Compound; Space group; System; Method; Remark; net spin magnetization integrated over the cell [μB]; Maximum atom-resolved spin moment [μB]
TiCl3; -; Pb substituting for Ti in a sheet, 25% Pb; DFT (PBE); -; 2; 0.685
Ga4Al2N3P3; P3m1; neutral phosphorus monovacancy (VP) (site 2 of 3), supercell size: 36 atoms; DFT-LDA; doubtful; 0.000; 0.000
Na6CdCl8; Fm-3m; neutral interstitial sodium (Na_i), supercell size: 30 atoms; DFT (PBEsol); doubtful; 0.006; 0.001
AgTaO3 (silver tantalate); R-3c; substitutional titanium on the tantalum site (TiTa), 1 of 8 replaced; DFT (PBEsol); doubtful: the moment doesn't fit the electron count, so bands are partly filled on this k-mesh; 0.563; 0.035
MnCr2O4 (manganese chromite); F-43m; substitutional germanium on the chromium site (GeCr), 1 of 8 replaced; DFT (PBEsol); -; 20.06; 3.753
Ga2AlAs3; Pm; Si substituting for As (site 5 of 6), 1 in 12; BLYP; doubtful; 0.000; 0.000
CdPSe3; R-3; substitutional sulfur on the phosphorus site (SP), 12.5% S substitution; TPSS; -; 1; 0.155
GeSi5N8; I-4; neutral nitrogen monovacancy (VN) (next to 1 Ge and 2 Si), supercell size: 28 atoms; LAK; -; 1; 0.186
MgSiO3 (magnesium metasilicate); C2/m; substitutional nitrogen on the oxygen site (NO) (site 2 of 3), 1 of 18 replaced; LAK; -; 1; 0.577
GeSi2O6; C2; substitutional antimony on the germanium site (SbGe), 1 of 4 replaced; DFT-LDA; -; 1.001; 0.225
ZrTiO4; I-4m2; Nb substituting for Ti, under -1% of biaxial strain in the (001) plane, 1 in 5; DFT (PBEsol); doubtful; 0.111; 0.018
Al4PAs3; Amm2; neutral aluminum monovacancy (VAl) (next to 3 As and 1 P), supercell size: 32 atoms; PBE+D3(BJ); doubtful; 0.480; 0.119